A 2D sheet of InSbSe [Cm] (1 layer thick) was studied in r2SCAN+rVV10 (remark: doubtful), where its electron affinity equals 3.8 eV.
Within DFT-LDA, the (0 1 0) face of lithium strontium arsenide LiSrAs [Pnma] (d_slab = 11.2 Å) is found to have an electron affinity of 2.3 eV.
Within WC, the L-FMg2N(0 0 1) surface (d_slab = 10.0 Å) is found to have an electron affinity of 2.2 eV.
The (1 1 0) face of magnesium cadmium nitride Mg2CdN2 [I4/mmm] (d_slab = 8.8 Å) was studied in DFT (r2SCAN), where its electron affinity equals 3.6 eV.